DFT results

rMGGAC predicts that KVS2O8 in C2/m has a theoretical bandgap energy of 1.03 eV.
r²SCAN predicts that Ti2V2Si2C in Cm has a d_min(Si–first shell) of 2.444 Å and a longest Si bond length in the first coordination shell of 3.118 Å.
SCAN+rVV10 gives In4SnSb2Se in I-42m (remark: doubtful: it includes the strain energy of another functional's geometry) a ΔH_f of -0.21 eV atom⁻¹.
r²SCAN gives Nb2Mn4GeSi in P4/mmm (remark: doubtful: it relaxed to a cell whose proportions differ from the given one's by over 8%) a magnetization M of 1.30 μ_B/atom.
SevenNet-0 (machine-learned potential) gives Zr2Ag2Mg3Sn in Fmmm a ΔH_f of -0.13 eV atom⁻¹.
optB88-vdW predicts that Ca2Ag2Bi2Se3S3 in Pm (same cell size and shape as Sr2Ag2Bi2Se3S3) has a theoretical bandgap energy of 0.88 eV.
r²SCAN predicts that CoCuBi3 in P63mc (same cell size and shape as CoCuSn3) has a theoretical bandgap energy of 0.00 eV.
SOGGA predicts that ZrNi4Sb in F-43m (+2.4% biaxial strain in the (001) plane, other dimensions held) has a density of states within about 0.2 eV of the Fermi energy of 0.643 states/eV per atom, a spin polarisation near the Fermi level of -37.50 % and a highest spin magnetic moment among all atomic sites of 0.259 μB.
HSE06 gives Pt6Al8Si in R-3 (same cell size and shape as Pt6Ga8Si) a theoretical bandgap energy of 0.00 eV.
r²SCAN+rVV10 predicts that Sr2TeCl2 in R-3m has a directional harmonic mean hole mass ⟨1/m_h*⟩⁻¹ of 0.717 m₀.
LDA predicts that Cu3AgHf2S4Se2 in P1 has a directional harmonic mean hole mass ⟨1/m_h*⟩⁻¹ of 0.787 m₀.
PET-OMAD-S (machine-learned potential) gives B2NP in Pmn21 a Debye temperature (elastic) of 1204 K.
GAM predicts that Zn8SSe2Te5 in Pmm2 has a directional harmonic mean hole mass ⟨1/m_h*⟩⁻¹ of 0.283 m₀.
TASK gives Cs2InBiBr6 in Fm-3m a directional harmonic mean hole mass ⟨1/m_h*⟩⁻¹ of 0.135 m₀.
HSE06 gives Y4Al5Zn in Amm2 ([100] axis strained uniaxially by +1%) a density of states within about 0.2 eV of the Fermi energy of 0.611 states/eV per atom, an E_strained − E_unstrained of 0.872 meV per atom and a σ (uniaxial, tension positive) of 1.286 GPa.
r²SCAN+D3(BJ) predicts that Al6Se5S in P3m1 has a theoretical bandgap energy of 1.54 eV.